First-principles data

The reaction O-ZrCl3* + H2O → O-ZrCl2(OH)* + HCl (co-reactant's ligand exchange; following O-H* + ZrCl4 → O-ZrCl3* + HCl; the grafted Zr is bonded to one O and two OH of the surface) on hydroxylated α-Al2O3(0001) surface with 15.3 nm⁻² of bridging OH (simulation cell of area 1.37 nm²) was studied in RPBE//r2SCAN+rVV10 (remark: not checked against measurements), where its adsorption energy prior to reaction (negative values indicate binding) equals -0.33 eV, its energy of reaction ΔEr (reactants and products both separated) equals 0.31 eV, its energy of reaction with all products still adsorbed, relative to the isolated reactants equals 0.14 eV and its energy required to desorb the gaseous product equals 0.17 eV.